Computed values

When a surface Ir atom (bonded to O and 9 Ir, and to Sn of the adsorbate; 1.2 Å below the adsorbate-free surface's top heavy atom) beside intact adsorbed Sn(NMe2)4 on Ir(111) with one fcc-bound O atom per four top-layer Ir atoms (2×2 periodicity) (surface concentration Γ = 0.98 nm⁻²) is calculated with r²SCAN ΔSCF on r²SCAN+rVV10 geometries (remark: its lab check passed, but had no case like this; partly dissociated, with a bond stretched by over 18%), the Ir 4f7/2 binding energy (referenced to the Fermi level, calibrated to one measured line) is 60.76 eV, the iridium 4f7/2 core-electron binding energy shift (ΔCEBE) from the same level in the substrate is -0.05 eV, the Ir 4f7/2 initial-state shift vs. the substrate line is -0.19 eV and the Ir 4f7/2 XPS shift due to final-state effects, measured from the substrate's own peak is 0.14 eV.